1. tetragonal Al5 Mo2 Rh1 (space group #123): r2SCAN meta-GGA incompressibility 165 GPa